First-principles data

| Formula | Functional | Remark | Result |
|---|---|---|---|
| Cu3Sn(100) covered by Rh(111) | r²SCAN+rVV10 | - | W_sep 4.09 J/m2; shortest interfacial contact distance 2.64 Å; contact potential difference Φ(Rh) − Φ(Cu3Sn) 0.409 eV |
| Fm-3m Al(110) on C2/c V2Se9(110) | r²SCAN+rVV10 | this method failed a lab check: work of separation | W_sep 1.10 J/m2 |
| BaZnO2(01-12) covered by LaOF(100) | r²SCAN+rVV10 | - | W_sep 1.30 J/m2; shortest interfacial contact distance 2.21 Å; interface dipole barrier -0.731 eV |
| SiC(110) (F-43m) covered by orthorhombic BaTiO3(100) | r²SCAN+rVV10 | - | W_sep 2.30 J/m2; shortest interfacial contact distance 1.64 Å; interface dipole barrier -1.26 eV |
| I4/mmm TiAl3(112) on R3m GeTe(11-20), fit 2 | r²SCAN+rVV10 | this method failed a lab check: work of separation | W_sep 1.30 J/m2 |
| Cu(100) covered by WC(10-10) | r²SCAN+rVV10 | - | W_sep 3.59 J/m2; shortest interfacial contact distance 1.91 Å; contact potential difference Φ(WC) − Φ(Cu) 0.938 eV |
| P42/mnm MgF2(100) on I4/mmm Ca4P2O(001) | r²SCAN+rVV10 | - | W_sep 0.920 J/m2; shortest interfacial contact distance 2.15 Å; interface dipole barrier 1.55 eV |
| rhombohedral Al2O3(01-12) covered by CdAs2O6(10-10) | r²SCAN+rVV10 | - | W_sep 2.24 J/m2; shortest interfacial contact distance 1.81 Å; interface dipole barrier 2.60 eV |
| P4132 Ta3Al2C(110) on R-3m RbLuS2(0001) | r²SCAN+rVV10 | this method failed a lab check: work of separation | W_sep 0.415 J/m2 |
| F-43m LiZnP(110) on F-43m BAs(110) | r²SCAN+rVV10 | - | W_sep 1.04 J/m2; shortest interfacial contact distance 1.97 Å; interface dipole barrier -1.56 eV |
| Pna21 ZnCl2(010) on I4/mcm SrS2(001), fit 2 | r²SCAN+rVV10 | - | W_sep 1.00 J/m2; shortest interfacial contact distance 2.26 Å; interface dipole barrier -0.0169 eV |
| Im-3m Mo(110) on P21/c SrNb2O6(010) | r²SCAN+rVV10 | this method failed a lab check: work of separation | W_sep 1.68 J/m2 |
| VRh3(111) covered by Cr2AlC(0001) | r²SCAN+rVV10 | - | W_sep 5.33 J/m2; shortest interfacial contact distance 2.30 Å; contact potential difference Φ(Cr2AlC) − Φ(VRh3) -0.564 eV |
| ZrCoBi(110) covered by RbLaS2(10-14) | r²SCAN+rVV10 | - | W_sep 0.902 J/m2; shortest interfacial contact distance 2.40 Å; interface dipole barrier -1.23 eV |
| CaHCl(001) covered by Ho2O2Se(01-11) | r²SCAN+rVV10 | - | W_sep 0.552 J/m2; shortest interfacial contact distance 2.83 Å; interface dipole barrier 0.0588 eV |
| CuInS2(110) covered by cubic LaAlO3(110) | r²SCAN+rVV10 | - | W_sep 1.36 J/m2; shortest interfacial contact distance 2.24 Å; interface dipole barrier -0.998 eV |